Calculated properties

formula & symmetry & method & D(E) averaged from about 0.2 eV below to about 0.2 eV above E$_F$ [states/eV per atom] \\
\hline
dihafnium silicide & I4/mcm & SCAN & 0.377 \\